| crystal | system | method | shortest C-Rh distance (adsorbate C, surface Rh) [Å] | longest C-H bond length in the adsorbate [Å] | longest C-C bond length in the adsorbate [Å] |
|---|---|---|---|---|---|
| CH3CHCH2 adsorbed on Rh(111) precovered with 4.0 CH3C per nm² | 1.01 nm² cell | rev-vdW-DF2 | 2.17 | 1.11 | 1.51 |